The 121Sb Mössbauer parameters of BaCdSbF (P4/nmm, tetragonal) was studied in r2SCAN+rVV10, where its chemical isomer shift of antimony with respect to InSb equals 0.51 mm/s, its electric quadrupole interaction parameter eQV_zz for antimony equals -1.37 mm/s, its antimony electric field gradient (V_zz) equals 3.11 ×10²¹ V/m² and its asymmetry parameter η of the Sb EFG tensor equals 0.00.